First-principles data

PET-OMat-S (machine-learned potential) run on K2ZnCl2Br2 (I4/mmm) finished: elastic stiffness constant C44 = 5.00 GPa, Poisson's ratio from the Hill-averaged bulk and shear moduli = 0.309, vL (polycrystal) = 3.066 km/s, vt (polycrystal) = 1.611 km/s, Debye temperature derived from elastic moduli = 173.0 K